one additional C atom incorporated in an amorphous Ir₄₅Ta₅₅ matrix, not ZPE-corrected, mean across cells
functional: PBEsol on rescaled r2SCAN geometries
remark: not checked against measurements; for H in metallic glasses such barriers are mostly above the measured ones; a learned potential made the glass
activation energy for permeation per atom, referenced to carbon in diamond: 1.29 eV
diffusivity activation energy (Ea): 2.71 eV

2H-AlN, point defect Ir_Al, charge +1, spin 1/2, about C1 symmetry, nucleus: N with 3 Al at 1.89 to 1.92 Å and 1 Ir at 1.98 Å, 1.98 Å from the atom with the most spin
functional: HSE06
a_iso(¹⁴N): 1.47 MHz
axial part b of the ¹⁴N hyperfine interaction (A∥ = a_iso + 2b): 4.59 MHz
e²Qq/h (¹⁴N): 3.57 MHz
EFG asymmetry parameter η: 0.17
spin-up minus spin-down electron count in the atom's Voronoi cell: 0.077 electrons
l = 0 projected spin population in the atom's PAW sphere: 0.001 electrons

surface reaction SiHCl₃* → SiCl₃* + H* on CsCl-type RuSi (110), Ru/Si-terminated, carrying 12.3 O per nm² beforehand, 0.97 nm² surface supercell
functional: harmonic transition-state theory on optB88-vdW//rev-vdW-DF2
remark: the same calculation in rev-vdW-DF2 missed its lab check on clean surfaces' barriers; the surface itself rearranges; the layer rearranges into a lower form than its reference; the layer has a lower arrangement that the search missed; the barrier may be too high, as the path starts above the reactants' lowest state; counts from the reactant's rearranged layer; the top may be too high, as its layer is in a higher form than the reactant's; the search may have missed a lower arrangement of the layer; may include a further rebuilding of the surface; may be too fast, as any rise to the separated fragments isn't counted
log10(kf/s⁻¹) at 200 °C: -7.3
log10(kf/s⁻¹) at 300 °C: -3.9
log10(kf/s⁻¹) at 400 °C: -1.5

alpha-Al₂O₃ in R-3c, (Mg_Al + C_Al) complex, charge +3, C1 symmetry, local vibrational mode: the 2nd highest of 3
functional: HSE06 at r2SCAN's lattice
remark: its lab check passed, but had no case like this; the ground state's spin is unsure
harmonic frequency ω: 1412 cm^-1

H-covered Ru(0001) (θ = 1 ML, fcc sites), C atom (in a molecule with no bond to the surface; bonded to 3 H and N; one of 4 alike) of intact adsorbed SiMe2(NMe2)2, coverage 0.99 × 10¹⁴ cm⁻²
functional: r2SCAN on r2SCAN+rVV10 geometries
remark: at best metastable, as a reacted form is lower
ground-state Bader charge of C: 0.33 e
Bader charge on core-ionised C, counting the hole's positive charge: -0.76 e
core-hole-induced increase in the adsorbate's Bader electron count (overestimates CT): 0.27

adsorbed SiH₂I on Si-terminated TaSi₂(10-12) carrying 9.2 pre-adsorbed Cl per nm², 1.53 nm² surface supercell
functional: rev-vdW-DF2
remark: the surface itself rearranges; the layer rearranges into a higher form than its reference, and a lower one may exist; the layer has a lower arrangement that the search missed; may include a further rebuilding of the surface; the layer is metastable
net atoms-in-molecules (AIM) charge of the adsorbate: 0.07 e
work-function difference between the surface with and without the adsorbate: -0.07 eV
upper end of the adsorbate's harmonic vibrational spectrum: 2163 cm^-1

amorphous In-Ga oxide (In:Ga = 1:5), O atom (bonded to 1 In and 2 Ga; 2.76 Å from the defect) at an O vacancy (charge +2; the missing O was bonded to 1 In and 2 Ga; nearest metals Ga at 2.1 Å, Ga at 2.4 Å, In at 2.5 Å, Ga at 3.6 Å and Ga at 3.6 Å)
functional: LAK on r2SCAN geometries
remark: such values missed their lab check; a learned potential made the glass; includes a lasting rearrangement of the glass
¹⁷O C_Q: 4.88 MHz

bare Mo(110), Ti atom (bonded to 4 O) of intact adsorbed Ti(OiPr)4, coverage 0.65 per nm²
functional: r2SCAN ΔSCF on r2SCAN+rVV10 geometries
remark: its lab check passed, but had no case like this; its calibration, in a metal, may not carry over; less sure for a transition metal in a compound
Ti 2p3/2 BE (vs. EF, one-point calibration to experiment): 455.51 eV

Ni3Sn4 in C2/m
functional: r2SCAN
remark: not checked against measurements
Sharvin conductance per unit area through the (111) plane: 0.569 ×10¹⁵ S/m²
orientation-averaged ballistic conductance per unit area: 0.528 ×10¹⁵ S/m²

a bilayer of H-MoSeTe (Se-Mo-Te from the bottom) with its upper layer shifted 1/6 of the cell's long diagonal from AbA AbA stacking, sites lettered from the bottom, anions in capitals, AbA BcB is at 1/3
functional: r2SCAN+rVV10
remark: not checked against measurements
relative energy with respect to AbA BcB stacking: 52.16 meV per unit cell
distance from the top atomic plane of the lower layer to the bottom atomic plane of the upper layer: 3.762 Å
ΔV (top vacuum − bottom vacuum): 1432.6 mV

ZrC in Fm-3m, Y diffusion by exchange with a vacancy, Zr-site substitutional–vacancy pair, vacancy also on the Zr site
functional: PBEsol on r2SCAN geometries
remark: the same calculation in r2SCAN missed its lab check; a lower path may be missing
diffusion activation energy at constant vacancy concentration: 4.31 eV

ZrCl₄ adsorbed on α-cristobalite SiO₂(101) with 4.9 Si-H per nm², molecular adsorption, coverage 0.61 nm⁻²
functional: r2SCAN+rVV10
shortest Zr_ads–O_surf bond distance: 2.73 Å
largest Zr-Cl bond length change, adsorbed minus free molecule: 0.041 Å

BN in F-43m, point defect B_N, charge +1, spin 1/2, about Cs symmetry, nucleus: B with 3 N at 1.52 to 1.58 Å and 1 B at 1.61 Å, 1.61 Å from the atom with the most spin, mean of 2 alike
functional: r2SCAN on HSE06 geometries
remark: the ground state is unsure
¹¹B quadrupolar coupling constant CQ: -1.60 MHz
spin-up minus spin-down electron count in the atom's Voronoi cell: 0.041 electrons

gas-phase TaH₂(CH₃)Cl₂ + SiH₄ ligand-exchange product complex before dissociation into TaH₃Cl₂ and SiH₃CH₃, singlet spin state
functional: ωB97M-V//ωB97X-D3(BJ)
remark: not checked against measurements
enthalpy minus the summed enthalpies of the isolated reactants, all at 298 K: -30.6 kJ/mol

amorphous SiO₂ containing one OH for every six silicon atoms (simulated as Si₃₆O₇₅H₆), reaction Si-OH + HBr → Si-Br + H2O of one molecule with one Si-OH bond, mean from a sample of 3 typical bonds
functional: rev-vdW-DF2 on r2SCAN+rVV10 geometries
remark: barely checked against measurements; the glass is a bond-switching model; probably about 0.2 eV too low, to judge by coupled cluster on molecules; a higher saddle may lie on the way; at some sites it includes a lasting rearrangement of the glass; at some sites a higher saddle may lie on the way
transition-state energy relative to the gas-phase molecule and pristine glass: 1.02 eV

rutile SnO₂, point defect Cd_Sn, charge +1, spin 3/2, about C1 symmetry, nucleus: Sn with 6 O at 2.06 to 2.07 Å, 3.92 Å from the atom with the most spin, mean of 2 alike
functional: r2SCAN on HSE06 geometries
remark: the isotropic part lacks core polarization
isotropic component of the tin-119 hyperfine tensor: 47.4 MHz
anisotropic part (A∥ − a)/2 of the ¹¹⁹Sn hyperfine interaction: -0.90 MHz